Simulation summary

According to r2SCAN-D4//PBE0-D3(BJ), the gas-phase reaction AlH2(OtBu) → AlH(OtBu) + H (remark: not checked against measurements) has a BDE_298 of 334.7 kJ/mol.

According to ωB97M(2)//PBE0-D3(BJ), the gas-phase reaction SiF3(SH) → SiF3 + SH (remark: not checked against measurements) has a BDE_298 of 405.3 kJ/mol.

According to r2SCAN-D4//PBE0-D3(BJ), the gas-phase reaction BF(OH)2 → B(OH)2 + F (remark: not checked against measurements) has a BDE_298 of 684.5 kJ/mol.

At the PBE0-D3(BJ) level, the gas-phase reaction GeMe2F2 → GeMe2F + F shows a BDE_298 of 541.8 kJ/mol and a reaction entropy at 298 K and 1 bar of 148 J/(mol K).

According to ωB97M-V//PBE0-D3(BJ), the gas-phase reaction Co(CO)2(NO)(NH3) → Co(CO)2(NO) + NH3 (remark: this method missed its lab check; spin-contaminated) has a BDE_298 of 89.8 kJ/mol, a G(products) − G(reactants) at 298 K and 1 bar of 47 kJ/mol, a G(products) − G(reactants) at 500 K and 1 bar of 17 kJ/mol and a G(products) − G(reactants) at 700 K and 1 bar of -12 kJ/mol.

According to r2SCAN-D4//PBE0-D3(BJ), the gas-phase reaction TiCl4(PH3) → TiCl4 + PH3 (remark: not checked against measurements) has a BDE_298 of 16.8 kJ/mol.

At the PBE0-D3(BJ) level, the gas-phase reaction GaEtCl2 → GaCl2 + Et (remark: not checked against measurements) shows a BDE_298 of 285.5 kJ/mol and a reaction entropy at 298 K and 1 bar of 181 J/(mol K).

According to ωB97M-V//PBE0-D3(BJ), the gas-phase reaction AlMeCl2(PH3) → AlMeCl2 + PH3 (remark: this method missed its lab check) has a BDE_298 of 56.5 kJ/mol, a G(products) − G(reactants) at 298 K and 1 bar of 16 kJ/mol, a G(products) − G(reactants) at 500 K and 1 bar of -12 kJ/mol and a G(products) − G(reactants) at 700 K and 1 bar of -40 kJ/mol.

According to ωB97M-V//PBE0-D3(BJ), the gas-phase reaction Si(SiH3)F3 → Si(SiH3)F2 + F has a BDE_298 of 662.4 kJ/mol, a G(products) − G(reactants) at 298 K and 1 bar of 616 kJ/mol, a G(products) − G(reactants) at 500 K and 1 bar of 584 kJ/mol and a G(products) − G(reactants) at 700 K and 1 bar of 552 kJ/mol.

At the ωB97M-V//PBE0-D3(BJ) level, the gas-phase reaction HfCl3(NHEt) → HfCl3 + NHEt (remark: not checked against measurements) shows a BDE_298 of 421.9 kJ/mol, a G(products) − G(reactants) at 298 K and 1 bar of 372 kJ/mol, a G(products) − G(reactants) at 500 K and 1 bar of 336 kJ/mol and a G(products) − G(reactants) at 700 K and 1 bar of 301 kJ/mol.

According to ωB97M-V//PBE0-D3(BJ) in PySCF, the gas-phase reaction Re(CO)5 → Re(CO)4 + CO (remark: not checked against measurements) has a BDE_298 of 197.3 kJ/mol.

At the ωB97M(2)//PBE0-D3(BJ) level, the gas-phase reaction Hf(NMe2)4(PMe3) → Hf(NMe2)4 + PMe3 (remark: not checked against measurements) shows a BDE_298 of 50.2 kJ/mol.